When SbSe2 in Cm is calculated with HSE, the calculated band gap Eg is 0.89 eV.
When K3Y2US6 in C2/m is calculated with r²SCAN+rVV10, the volume magnetization μ0M is 0.11 T.